DFT results

r²SCAN gives In6S7 (space group P21/m) a nearest neighbours (In–S) of 2.53 Å.
r²SCAN gives Cu2SiS3 (space group Cmc21) a nearest neighbours (Si–S) of 2.10 Å and a nearest neighbours (Cu–S) of 2.27 Å.
r2SCAN+U gives Ca2NiO4 (space group I4/mmm) a nearest neighbours (Ni–O) of 1.86 Å and a nearest neighbours (Ca–O) of 2.28 Å.
r²SCAN predicts that Ca3Ni4In4 (space group I-43m) has a nearest neighbours (Ni–In) of 2.48 Å and a nearest neighbours (Ca–In) of 3.19 Å.
r²SCAN gives Hf3P2 (space group Pnma) a nearest neighbours (Hf–P) of 2.59 Å.
r²SCAN gives Co2C (space group Pnnm) a nearest neighbours (Co–C) of 1.89 Å.
r²SCAN predicts that B2 ScRu has a nearest neighbours (Sc–Ru) of 2.77 Å.
r²SCAN predicts that CaBi6V4O20 (space group P-1) has a nearest neighbours (V–O) of 1.70 Å, a nearest neighbours (Bi–O) of 2.11 Å and a nearest neighbours (Ca–O) of 2.36 Å.